First-principles data

According to DFT-r2SCAN, AlPTeSe3 (space group P1) has a density of 4.053 g/cm³, a mean distance to the nearest neighbour of 2.298 Å, a lattice constant a of 5.967 Å, a lattice constant b of 6.158 Å, a lattice constant c of 6.268 Å and a mean distance from the Te site to its 2 nearest neighbours of 2.544 Å. According to DFT-PBEsol, Heusler ZrNi$_{2}$Sn (constrained to the NbNi$_{2}$Sn lattice) has a net moment of 0.00 μB per atom. According to DFT-r2SCAN, MgCd$_{2}$Sn (space group P4/mmm) (remark: without LO-TO splitting) has a top optical phonon of 182 cm⁻¹. According to MACE-MPA-0 (machine-learned potential), hcp ruthenium metal (space group P6$_{3}$/mmc) ([0001] axis strained uniaxially by +1.5%) (remark: without LO-TO splitting) has a top optical phonon of 177 cm⁻¹. According to HISS, Hf$_{5}$W (space group P4/mmm) has an elastic constant C33 of 137.8 GPa, an elastic constant C44 of 68.40 GPa, a Poisson's ratio (Hill average) of 0.311, a longitudinal speed of sound in a polycrystal of 3.681 km/s, a transverse speed of sound in a polycrystal of 1.926 km/s and an elastic Debye temperature of 230.1 K. At the r2SCAN+rVV10 level, PbSc$_{2}$HfO$_{6}$ (space group R3) shows a hole mass (harmonic mean over directions) of 6.694 m_e. According to DFT-r2SCAN, AgAlSe$_{2}$ (silver aluminum diselenide) (space group P$\bar{4}$m2) (biaxial ε$_{∥}$ = -0.75%, (001) plane) has an energy relative to the unstrained cell of 0.613 meV/atom and a mean in-plane stress, positive in tension of -0.519 GPa. According to DFT-PBEsol, Mg$_{6}$La$_{4}$LiAg (space group Fmm2) has a bulk modulus of 37 GPa.